{"compound": "amorphous SiO2 with 4.1 OH per nm²", "system": "MoO2Cl2 adsorbed on a full inhibitor layer of hexamethyldisilazane (bound by SiMe3(NHSiMe3) + H* → SiC3H9* + SiC3H11N; 2.8 per nm²), less one molecule per cell,, 1.45 nm² cell", "method": "rev-vdW-DF2//r2SCAN+rVV10", "remark": "not checked against measurements; one patch of a glass that a learned potential made; the slab has a lower form", "E_ads of the molecule (negative = bound) [eV]": -0.45}
{"compound": "bare Ru(0001) surface", "system": "bis(cyclopentadienyl)ruthenium adsorbed on a full inhibitor layer of 3-hexyne (bound by hexyne → C6H9* + ½ H2; 3.2 per nm²), less one molecule per cell,, simulation cell cross-section 1.57 nm²", "method": "optB88-vdW//r2SCAN+rVV10", "remark": "not checked against measurements", "E_ads of the molecule (negative = bound) [eV]": -0.66}
{"compound": "bare W(110) surface", "system": "H2O adsorbed on a full inhibitor layer of 3-hexyne (bound by hexyne → C6H9* + ½ H2; 3.4 per nm²), simulation cell cross-section 1.48 nm²", "method": "r2SCAN+rVV10", "remark": "this method missed its lab check on layers' densities and losses", "E_ads of the molecule (negative = bound) [eV]": -0.44}
{"compound": "non-crystalline Si3N4 with 4.3 surface NH2 and 4.3 surface NH per square nanometer", "system": "bis(ethylcyclopentadienyl)ruthenium adsorbed on a full inhibitor layer of acetylacetone (enol) (bound by Hacac + NH2* → C5H7O2* + NH3; 3.4 per nm²), less one molecule per cell,, simulation cell cross-section 1.16 nm²", "method": "optB88-vdW//r2SCAN+rVV10", "remark": "not checked against measurements; one patch of a glass that a learned potential made; the slab has a lower form", "E_ads of the molecule (negative = bound) [eV]": -1.09}